the reaction Ru(CH2CHCH2)2(cod)(g) + 5/3 chd(g) → Ru(s) + 5/3 cyclo[CH2CH2CH2CH2CHCH](g) + 14/3 CH2CCH2(g) (chd: 1,3-cyclohexadiene, cod: 1,5-cyclooctadiene) was studied in RPBE//rev-vdW-DF2 (remark: this method missed its lab check, putting depositions too far uphill), where its ΔE_el for the reaction equals 3.42 eV, its Gibbs reaction energy at 200 °C, all gases at 1 bar each equals -0.52 eV, its Gibbs reaction energy at 300 °C, all gases at 1 bar each equals -1.25 eV and its Gibbs reaction energy at 400 °C, all gases at 1 bar each equals -1.97 eV.
the reaction Rh(cod)Cp(g) + 1/4 CH3CH2OH(g) → Rh(s) + cod(g) + CpH(g) + 1/4 CH2CO(g) (cod: 1,5-cyclooctadiene) was studied in RPBE//rev-vdW-DF2 (remark: this method missed its lab check, putting depositions too far uphill), where its ΔE_el for the reaction equals 0.46 eV, its Gibbs reaction energy at 200 °C, all gases at 1 bar each equals -0.52 eV, its Gibbs reaction energy at 300 °C, all gases at 1 bar each equals -0.72 eV and its Gibbs reaction energy at 400 °C, all gases at 1 bar each equals -0.90 eV.
Within rev-vdW-DF2, deposition of solid Mo from gaseous Mo(CH2CHCHCH2)3 and NH3 by Mo(CH2CHCHCH2)3 + 12 NH3 → Mo + 12 HCN + 21 H2, with all other species gaseous (remark: this method missed its lab check, putting depositions too far uphill) is found to have a ΔE_el for the reaction of 24.61 eV, a Gibbs reaction energy at 200 °C, all gases at 1 bar each of 6.98 eV, a Gibbs reaction energy at 300 °C, all gases at 1 bar each of 4.29 eV and a Gibbs reaction energy at 400 °C, all gases at 1 bar each of 1.56 eV.